Compound	Symmetry	Theory	Result
La2RhCuAs2O2	P-4m2	DFT (r2SCAN)	interband ε2 (3 eV) 7.4; interband ε2 (5 eV) 6.7
Sr₂NiRhIn₄	Amm2	DFT (r2SCAN)	interband ε2 (0.5 eV) 63; interband ε2 (0.75 eV) 37; interband ε2 (1 eV) 30; interband ε2 (1.25 eV) 22; interband ε2 (1.5 eV) 17; interband ε2 (2 eV) 13